B3LYP-D4/C-PCM with no outer waters gives the dication [In(C2H3O2)(H2O)5]²⁺ in water (octahedral, singlet, ligand bound by 1 carboxyl O; ligand, in any protonation state: acetate) an In-O(carboxy) bond length of 2.124 angstrom, a shortest indium–water bond length of 2.194 angstrom and a longest In–OH2 bond length of 2.226 angstrom.
B3LYP-D4/C-PCM with no outer waters predicts that the dication [In(C3H5O3)(H2O)4]²⁺ in water (octahedral, singlet, ligand bound by 1 alcohol OH and 1 carboxyl O, protonated at coordinated alcohol O; ligand, in any protonation state: L-lactate) has an In-O(carboxy) bond length of 2.118 angstrom, a bond length from In to the ligand's alcohol OH of 2.220 Å, a shortest indium–water bond length of 2.192 angstrom and a longest In–OH2 bond length of 2.217 angstrom.